Calculated properties

[r²SCAN] C14 Ir2Mg (10-12): work function = 4.53 eV
[HSE06] Ba3Te4O11 [P-1]: calculated band gap = 4.37 eV
[HSE06] GaCu3S4 [I-42m]: largest atomic moment = 0.24 μB, magnetisation = 0.12 T
[HSE06] Al3BC [P63/mmc]: calculated band gap = 1.00 eV
[the study of a defect (r2SCAN+rVV10, against HSE06's band edges, with one trapped carrier's self-interaction removed)] Al2GeTe [I-42d], copper-for-aluminum substitution (CuAl): defect's formation energy in mid-gap, under the growth that favours it = 2.01 eV
[r²SCAN] Al10Pd2La [Fmmm], zinc interstitial (Zn_i) (remark: with one Pd atom pushed out of its site, with the framework broken): binding energy of one added Zn atom = -1.27 eV
[r²SCAN] Ir2Nb2GeSi [P21/c]: energy of formation = -0.76 eV per atom
[r²SCAN] PdLaSb2 [P4/nmm]: net moment = 0.00 μB per atom
[r2SCANh] Al2Zr3N [P4132]: volume = 16.7 Å³ per atom
[r2SCAN+rVV10] SnPbTe2 (01-18) [R-3m]: surface energy = 0.42 J/m²
[RPBE] ZnDyPO (0001) [R-3m]: adsorption energy of H by RPBE = 1.19 eV
[r²SCAN] Pd12Sr2Si7 [P-6]: energy of formation = -0.73 eV per atom
[r2SCAN+U] Sr2GdMoO6 [P21/c]: shear modulus = 66 GPa, Young's modulus = 171 GPa
[r²SCAN] Ni5Mn2Si [Pbam]: energy of formation = -0.35 eV per atom
[r²SCAN] MgB2C2 [Pmmn]: density = 2.35 g/cm³, energy above competing phases = 42 meV/atom, cohesive energy = 6.04 eV/atom
[r²SCAN] Sc4As3 (111) [I-43d]: surface energy = 1.28 J/m²
[r²SCAN] ScBi6Y17O36 (001) [P1]: surface energy = 0.93 J/m²
[r²SCAN] CrB-type VB (131) [Cmcm]: surface energy = 3.92 J/m²
[r²SCAN] Cu5LaSi3 (113) [Cmcm]: adsorption energy of whole NH3 in r2SCAN = -1.03 eV
[r²SCAN] IrNiCa [Imma], neutral vacant nickel site (VNi): change of the net moment by a vacancy = 1.13 μB
[DD-r2SCANH with spin-orbit coupling] BaAuO2 [C2/m]: excess of the least direct gap over the band gap by DD-r2SCANH = 0.22 eV
[r2SCAN+rVV10] PbCaTe2 [P4/mmm], neutral vacant lead site (VPb): change of the net moment by a vacancy = 0.00 μB
[LDA] Pt2Ge5 (40-1) [C2/c]: work function = 4.77 eV
[learned potential, on a structure that it relaxed and DFT didn't] Sc2GeS [R-3m], (10-14) surface, slab: large: adsorption energy of H by a learned potential, on a structure that it relaxed and DFT didn't = 0.03 eV